{"compound": "cubic ZnO", "space_group": "F-43m", "system": "(110) surface plane, terminated by ZnO over ZnO, from the bulk band edges", "experimental value": "ZnO (P63mc): ionisation energy 7.82 eV (photothreshold)", "method": "r²SCAN", "IP [eV]": 6.12}